First-principles data

at 1064 nm, r2SCAN carried to HSE06's gap by Miller's rule predicts that GaN (wavelength: 1064) has a maximum phase-matched d_eff at 1064 nm of 0.00 pm/V, a phase-matched second-harmonic figure of merit d_eff²/n³ at a fundamental wavelength of 1064 nm of 0.00 pm²/V², a d_powder(1064 nm) of 1.97 pm/V and a largest nonlinear optical coefficient d at 1064 nm with all waves polarised in the same direction of 2.99 pm/V.
at 1064 nm, r2SCAN carried to HSE06's gap by Miller's rule gives rhombohedral CaC₂O₂N₂ (R3c) (wavelength: 1064) a maximum phase-matched d_eff at 1064 nm of 2.75 pm/V, a phase-matched second-harmonic figure of merit d_eff²/n³ at a fundamental wavelength of 1064 nm of 1.25 pm²/V², a d_powder(1064 nm) of 2.05 pm/V and a largest nonlinear optical coefficient d at 1064 nm with all waves polarised in the same direction of 2.97 pm/V.
at 1064 nm, r2SCAN carried to HSE06's gap by Miller's rule predicts that Ba3TiNb4O15 (Pc) (wavelength: 1064) has a maximum phase-matched d_eff at 1064 nm of 5.61 pm/V, a phase-matched second-harmonic figure of merit d_eff²/n³ at a fundamental wavelength of 1064 nm of 3.06 pm²/V², a d_powder(1064 nm) of 9.20 pm/V and a largest nonlinear optical coefficient d at 1064 nm with all waves polarised in the same direction of 12.92 pm/V.
at 1064 nm, r2SCAN carried to HSE06's gap by Miller's rule gives orthorhombic Sr₂Bi₄Ti₅O₁₈ (Aea2) (wavelength: 1064) a maximum phase-matched d_eff at 1064 nm of 0.00 pm/V, a phase-matched second-harmonic figure of merit d_eff²/n³ at a fundamental wavelength of 1064 nm of 0.00 pm²/V², a d_powder(1064 nm) of 6.00 pm/V and a largest nonlinear optical coefficient d at 1064 nm with all waves polarised in the same direction of 11.93 pm/V.